Calculated properties

With HSE06 ΔSCF on r2SCAN+rVV10 geometries, we obtain for a C atom (in C9H17N2O3Zr; bonded to 3 H and N; one of 3 alike) of the adsorbed product of the step O-Zr(C5H5)(NMe2)2* + O3 → O-Zr(C5H5)(NMe2)(NMeCH2-OOOH)* (earlier: ZrCp(NMe2)3 binds at O-H and loses NMe2 as HNMe2) on OH-terminated m-ZrO$_2$($\bar{1}$11) (4.5 bridging OH nm⁻²) (adsorbate coverage of 0.75 per nm²) (remark: its lab check passed, but had no case like this; the product may have lower forms) a C 1s binding energy (referenced to the vacuum level of the adsorbate-free surface, calibrated to one measured line) of 289.98 eV.

Calculations on a C atom (bonded to 3 H and C; one of 4 alike) of intact adsorbed Hf(NEtMe)4 on hydroxylated m-HfO$_2$($\bar{1}$11) with 2.3 terminal OH, 2.3 bridging OH and 2.3 H$_2$O per nm² (adsorbate coverage of 0.76 per nm²) with HSE06 ΔSCF on r2SCAN+rVV10 geometries (remark: its lab check passed, but had no case like this; at best metastable, as a reacted form is lower; a bond of the surface opens) yield a C 1s binding energy (referenced to the vacuum level of the adsorbate-free surface, calibrated to one measured line) of 289.63 eV.

Calculations on a C atom (in C5HF6O2; bonded to H and 2 C) of reacted hexafluoroacetylacetone (enol) (split into C5HF6O2 (on Y) and H (on O)) on fluorinated (111)-oriented bixbyite Y$_2$O$_3$ surface with 3.1 μ-F per nm² (adsorbate coverage of 0.52 per nm²) with PBEsol ΔSCF on r2SCAN+rVV10 geometries (remark: its lab check passed, but had no case like this; other products may be lower; less sure, as electrons probably drifted into a level that the hole pulls down) yield a C 1s binding energy (referenced to the vacuum level of the adsorbate-free surface, calibrated to one measured line) of 289.92 eV.

Calculations on a C atom (bonded to 3 H and In; one of 3 alike) of intact adsorbed InMe3 on α-quartz SiO2(10-10) with 7.6 vicinal silanols per nm² (coverage 0.76 per nm²) with HSE06 ΔSCF on r2SCAN+rVV10 geometries (remark: its lab check passed, but had no case like this) yield a C 1s binding energy (referenced to the vacuum level of the adsorbate-free surface, calibrated to one measured line) of 288.99 eV.

Calculations on a C atom (in C6H7; bonded to 3 C, and to Al of the surface) of reacted Pt(MeCp)Me3 (split into C3H9Pt (on Al) and C6H7 (on Al)) on bare Al(111) (coverage 0.91 per nm²) with RPBE ΔSCF on r2SCAN+rVV10 geometries (remark: its lab check passed, but had no case like this; other products may be lower; a charge-transfer final state, so the main line may lie higher) yield a C 1s core-level binding energy relative to E$_F$ (calibrated against one experimental peak) of 285.07 eV.

With PBEsol ΔSCF on r2SCAN+rVV10 geometries, we obtain for a C atom (in C5O5W; bonded to O and W, and to 3 Ru of the surface) of the adsorbed product of the step W(CO)6 → W(CO)5* + CO* on adsorbate-free Ru(0001) (adsorbate coverage of 0.99 per nm²) (remark: its lab check passed, but had no case like this; the product may have lower forms) a C 1s core-level binding energy relative to E$_F$ (calibrated against one experimental peak) of 285.51 eV.

With RPBE ΔSCF on r2SCAN+rVV10 geometries, we obtain for a C atom (in C6H18N3Si; bonded to 3 H and N; C-N 1.48 Å; one of 5 alike) of reacted SiH(NMe2)3 (split into C6H18N3Si (on Pt) and H (on Pt)) on bare Pt(111) (coverage 0.94 per nm²) (remark: its lab check passed, but had no case like this; other products may be lower) a C 1s core-level binding energy relative to E$_F$ (calibrated against one experimental peak) of 285.37 eV.

With PBEsol ΔSCF on r2SCAN+rVV10 geometries, we obtain for a C atom (bonded to H and 2 C; one of 5 alike) of intact adsorbed aniline on hydroxyl-covered α-Al$_2$O$_3$(1$\bar{1}$02) bearing 4.1 bridging and 4.1 terminal OH per nm² (adsorbate coverage of 0.82 per nm²) a C 1s binding energy (referenced to the vacuum level of the adsorbate-free surface, calibrated to one measured line) of 289.71 eV.

With r2SCAN ΔSCF on r2SCAN+rVV10 geometries, we obtain for a C atom (in CH3Cl2Si; bonded to 3 H and Si) of reacted SiMeCl3 (split into CH3Cl2Si (on Ti) and Cl (on Ti)) on TiN(100) (clean surface) (adsorbate coverage of 0.86 per nm²) (remark: its lab check passed, but had no case like this; other products may be lower; the hole is probably overscreened in this small cell; a charge-transfer final state, so the main line may lie higher) a C 1s core-level binding energy relative to E$_F$ (calibrated against one experimental peak) of 284.61 eV.

Calculations on a C atom (in a molecule with no bond to the surface; bonded to 3 H and N; one of 6 alike) of intact adsorbed ZrCp(NMe2)3 on NH$_2$/NH-terminated β-Si$_3$N$_4$(0001) with 6.0 NH$_2$ nm⁻² and 6.0 NH nm⁻² (adsorbate coverage of 0.67 per nm²) with PBEsol ΔSCF on r2SCAN+rVV10 geometries (remark: its lab check passed, but had no case like this) yield a C 1s binding energy (referenced to the vacuum level of the adsorbate-free surface, calibrated to one measured line) of 289.74 eV.

With PBEsol ΔSCF on r2SCAN+rVV10 geometries, we obtain for a C atom (bonded to 3 H and C) of intact adsorbed EtSH on pristine wurtzite ZnO(10$\bar{1}$0) (adsorbate coverage of 0.75 per nm²) (remark: its lab check passed, but had no case like this; at best metastable, as a reacted form is lower) a C 1s binding energy (referenced to the vacuum level of the adsorbate-free surface, calibrated to one measured line) of 290.62 eV.

Calculations on a C atom (bonded to 3 H and S) of intact adsorbed MeSO3H on adsorbate-free W(110) (adsorbate coverage of 0.88 per nm²) with PBEsol ΔSCF on r2SCAN+rVV10 geometries (remark: its lab check passed, but had no case like this; at best metastable, as a reacted form is lower) yield a C 1s core-level binding energy relative to E$_F$ (calibrated against one experimental peak) of 285.76 eV.